N substituting for O at the (101) twin boundary in monoclinic HfO2 (substituting for O 3.7 Å from the boundary plane, charge -1, one solute atom per 0.82 nm²) was studied in r2SCAN (remark: not checked against measurements; no finite-size charge correction), where its segregation energy from a substitutional site in bulk HfO2 (negative if bound) equals -0.05 eV.